Calculated properties

[HSE06 at r2SCAN's lattice] diamond cubic Si (space group Fd-3m), vacancy of Si next to interstitial F, charge +1, Cs symmetry, local vibrational mode: the only one, mainly a stretch of Si-F (remark: the structure may be metastable in r2SCAN): harmonic mode frequency ω (64-site supercell, Brillouin zone sampled at one point) = 712 cm⁻¹